Simulation summary

When the (211) surface of Ti3Cr3O (space group Fd-3m) (no spin) is calculated with r2SCAN meta-GGA, the surface energy is 2.86 J/m².
When K2NiF4-type Ca2SiO4 (001) is calculated with r2SCAN meta-GGA, the surface energy is 0.90 J/m².
When YOsIr (01-18) (space group R-3m) is calculated with r2SCAN meta-GGA, the surface energy is 2.17 J/m².
When the (107) surface of Ni2Pd4Pt3 (space group I4/mmm) is calculated with r2SCAN meta-GGA, the surface energy is 1.75 J/m².
We ran r2SCAN meta-GGA on K7NaSn8O12 (10-11) (space group R32) and found that its surface energy is 0.50 J/m².
We ran r2SCAN+D4 on GaTeI (101) (space group P2_1/c) and found that its surface energy is 0.20 J/m².
When Hf3TaVSi3N (11-21) (space group P-31m) is calculated with r2SCAN meta-GGA, the surface energy is 2.57 J/m².
When TiV2Tc2 (107) (space group I4/mmm) is calculated with r2SCAN meta-GGA, the surface energy is 3.07 J/m².
When Ti2VO6 (110) (space group P4_2/mnm) is calculated with r2SCAN+U+rVV10, the surface energy is 1.02 J/m².
When Sr2Pd6Si (11-23) (space group R-3m) is calculated with r2SCAN meta-GGA, the surface energy is 1.22 J/m².
When Ta2ReZn (211) (space group Fm-3m) is calculated with DFT (PBEsol), the surface energy is 2.31 J/m².
We ran r2SCAN meta-GGA on the (111) surface of PbIn16Se7S16 (space group C2) (remark: perhaps lowered by a distortion) and found that its surface energy is 0.36 J/m².
We ran r2SCAN meta-GGA on the (001) surface of Ti3TaO2 (space group Cmcm) and found that its surface energy is 1.33 J/m².
When Ho2ScHfB8 (0001) (space group P6/mmm) is calculated with r2SCAN meta-GGA, the surface energy is 2.88 J/m².
We ran r2SCAN meta-GGA on TaW2B3 (010) (space group Cmcm) and found that its surface energy is 2.78 J/m².
When alpha-CuV2O6 (01-1) is calculated with r2SCAN+U+rVV10, the surface energy is 1.14 J/m².
We ran r2SCAN+rVV10 on Li2AgAsS4 (100) (space group I-4) and found that its surface energy is 0.53 J/m².
When CuBe4AlO6 (11-20) (space group R-3m) is calculated with r2SCAN+U, the surface energy is 1.54 J/m².
When Pd5Pb3 (010) (space group C2/c) is calculated with r2SCAN meta-GGA, the surface energy is 0.89 J/m².
When Nb4WSb4O19 (101) (space group Cc) is calculated with r2SCAN meta-GGA (remark: perhaps lowered by a distortion), the surface energy is 0.83 J/m².
When the (001) surface of BaLa3Ga4 (space group Pmmm) (another cut) is calculated with r2SCAN+rVV10, the surface energy is 0.60 J/m².
We ran r2SCAN meta-GGA on La3Ge2 (0001) (space group R-3) and found that its surface energy is 0.76 J/m².
We ran r2SCAN+rVV10 on Rh2Ge3Te3 (10-11) (space group R-3) (remark: may be polar) and found that its surface energy is 0.94 J/m².
When HfTi2Sn3B2O9N2 (11-20) (space group P312) is calculated with r2SCAN meta-GGA, the surface energy is 1.07 J/m².